With DFT (PBEsol), we obtain for a (100) film of Ag3Sn (about 9 Å thick ({11-20} on the underlying hexagonal axes), with Au for the outermost Ag) an electron work function of 4.7 eV. With HSEsol, we obtain for monoclinic K₄Cu₈Nb₄TeSe₁₅ (Cm, #8) a calculated widest DOS gap near the Fermi level EF of 2.240 eV and a calculated energy separation between the highest filled and lowest empty states of 2.240 eV. Calculations on a two-dimensional crystal of monoclinic Ti₂Pt₃Se₁₀ (C2/m, #12) (2-layer slab) with rVV10 yield a cleavage energy of 0.5 J m-2. Calculations on hexagonal Zr₆MnInBi (P6̄, #174) with r2SCAN meta-GGA yield a mean atomic volume of 22 Å³/atom. Calculations on Ag2CuPS4 (I-4) with r2SCAN meta-GGA yield an a-axis length of 5.637 Å, a cell length c of 10.00 Å, a density of 4.582 g/cm³, a nearest-neighbor distance averaged over all atoms of 2.218 Å and a minimum distance between any two atoms of 2.066 Å. With HSE06 hybrid DFT, we obtain for the (0001) surface of hexagonal Ir (P6₃/mmc, #194) (6.6 Å thick film) an electron work function of 5.8 eV. Measurements on Ir (fcc, Fm-3m) find a work function of 5.27 eV (298 K). Calculations on an Al_{Zn} center (site 1 of 2) in orthorhombic Ca₂Zn₃ (Immm, #71) (4.76% Al doping) with HSE06 hybrid DFT yield a DOS within ~0.4 eV of EF of 0.449 states/eV per atom. Calculations on a Pd_{Ag} center in tetragonal Ti₂Ag (I4/mmm, #139) (sublattice concentration 1/9) with r2SCAN meta-GGA yield a DOS within ~0.4 eV of EF of 0.682 states/eV per atom. With AM05, we obtain for the (010) surface of In2MnZr2S6 (C2/m) (5.4 Å film) (remark: not the ground state) an electron work function of 4.2 eV. With HSE06+D3, we obtain for a two-dimensional crystal of rhombohedral ZrS₂ (R3̄m, #166) (3-layer slab) a cleavage energy of 0.2 J m-2. With r2SCAN meta-GGA, we obtain for tetragonal SrAgGa₆ (P4/mmm, #123) a formation energy of -0.3 eV per atom. Calculations on tetragonal YCuOSe (P4/nmm, #129) with evGW0@r2SCAN yield a calculated Eg of 2.2 eV. In the lab, it shows an optical gap of 2.58 eV (polycrystal, bulk).